Calculated properties

r2SCAN+rVV10 gives SiMe3(NMe2) adsorbed on bare WC(0001), ending in W (coverage 1.14 per nm², intact) (remark: at best metastable, as a reacted form is lower in r2SCAN+rVV10) a shortest bond from adsorbate N to surface W of 2.45 Å, a largest change in Si-N bond length on adsorption of 0.087 Å, a largest change in C-N bond length on adsorption of 0.032 Å and a largest change in C-H bond length on adsorption of 0.017 Å.